Computed values

Calculations on Si_Zn in zinc blende ZnTe with HSE06 hybrid DFT yield a shortest Si–Zn separation, defect charge -2 of 2.42 angstrom and a Si displacement from the ideal lattice site, charge state -2 of 2.25 angstrom.